{"compound": "gaseous Zr(MeCp)", "system": "name: (methylcyclopentadienyl)zirconium", "method": "ωB97X-D3(BJ)", "remark": "a ground state's spin is unsure", "zero-point vibrational energy [eV]": 3.031}
{"compound": "gaseous MgH(vinyl)", "system": "name: hydrido(vinyl)magnesium", "method": "ωB97X-D3(BJ)", "zero-point vibrational energy [eV]": 1.255, "lowest vibrational frequency in the harmonic approximation [1/cm]": 147, "highest harmonic vibrational frequency [1/cm]": 3157}